Within r2SCAN meta-GGA, Ga3Al3P2Sb4 (P3m1) (+0.75% uniaxial strain along [11-20]) is found to have a ⟨ε_⊥⟩ of -0.196 %.

Within r2SCAN meta-GGA, wurtzite BP (-3.6% uniaxial strain along [0001]) is found to have a ⟨ε_⊥⟩ of 0.176 %.

Within r2SCAN meta-GGA, Sr2Ca2SbBiO (I4mm) (+1% uniaxial strain along [001]) is found to have a ⟨ε_⊥⟩ of -0.177 %.

ZrPtSe2Te2 (P3m1) (+0.75% uniaxial strain along [11-20]) was studied in r2SCAN+D3(BJ), where its ⟨ε_⊥⟩ equals -0.220 %.

V2IrC (R3m) (+1% uniaxial strain along [11-20]) was studied in r2SCAN meta-GGA, where its ⟨ε_⊥⟩ equals -0.240 %.

Sr2TeBr2 (R-3m) (+2.25% uniaxial strain along [0001]) was studied in HSE06+D3, where its ⟨ε_⊥⟩ equals -0.282 %.

Within r2SCAN meta-GGA, CuAlTe2 (R3m) (+1.5% uniaxial strain along [1-100]) is found to have a ⟨ε_⊥⟩ of -0.447 %.

Within r2SCAN meta-GGA, Cs2AgAuTe2 (P-6m2) (+1% uniaxial strain along [0001]) is found to have a ⟨ε_⊥⟩ of -0.111 %.

Ca2BiBr (R-3m) (+2% uniaxial strain along [0001]) was studied in HSE06 hybrid DFT, where its ⟨ε_⊥⟩ equals -0.401 %.

Within r2SCAN meta-GGA, In3P2As (P-3m1) (-1% uniaxial strain along [0001]) is found to have a ⟨ε_⊥⟩ of 0.307 %.

Within r2SCAN meta-GGA, anti-NiAs-type NbN (-1.5% uniaxial strain along [1-100]) is found to have a ⟨ε_⊥⟩ of 0.375 %.

Within r2SCAN meta-GGA, RbAuC2 (P4/mmm) (-4.5% uniaxial strain along [001]) is found to have a ⟨ε_⊥⟩ of 0.057 %.

Cd3HgSTe3 (P3m1) (-0.5% uniaxial strain along [11-20]) was studied in r2SCAN meta-GGA, where its ⟨ε_⊥⟩ equals 0.170 %.

CuAu-ordered CuAlSe2 (P-4m2) (+0.8% uniaxial strain along [110]) was studied in HSE06+D3, where its ⟨ε_⊥⟩ equals -0.315 %.

Within r2SCAN+D3(BJ), In3GaSe2S2 (R3m) (+3% uniaxial strain along [11-20]) is found to have a ⟨ε_⊥⟩ of -0.846 %.

Within r2SCAN meta-GGA, BaTiF6 (R-3m) (-1.2% uniaxial strain along [11-20]) is found to have a ⟨ε_⊥⟩ of 0.341 %.